{"formula": "Fe3Ir5B2", "sg": "P4/mbm", "case": "(110) surface", "xc": "DFT (r2SCAN)", "surface energy γ [J/m2]": 2.2}
{"formula": "SiO2 (silicon dioxide)", "sg": "C2", "case": "(001) surface", "xc": "r2SCAN+rVV10", "surface energy γ [J/m2]": 1.4, "experiment": "SiO2 (phase not stated): mean surface energy = 0.287 J/m² (surface free energy in vacuo)"}
{"formula": "AsF5 (arsenic pentafluoride)", "sg": "I4/m", "case": "(100) surface", "xc": "r2SCAN+rVV10", "surface energy γ [J/m2]": 0.1}
{"formula": "Ti2WB2C2", "sg": "P-6m2", "case": "(20-21) surface", "xc": "DFT (r2SCAN)", "surface energy γ [J/m2]": 2.8}
{"formula": "RbCo3Ru4O12", "sg": "Im-3", "case": "(411) surface", "xc": "DFT (r2SCAN)", "surface energy γ [J/m2]": 1.4}
{"formula": "Tl2Re3Cl18", "sg": "P1", "case": "(001) surface", "xc": "r2SCAN+rVV10", "remark": "may be polar", "surface energy γ [J/m2]": 0.2}
{"formula": "Rb2HgP", "sg": "R-3m", "case": "(01-12) surface", "xc": "r2SCAN+rVV10", "surface energy γ [J/m2]": 0.3}
{"formula": "Be3SiB2", "sg": "P4_2/nmc", "case": "(100) surface", "xc": "DFT (r2SCAN)", "surface energy γ [J/m2]": 1.9}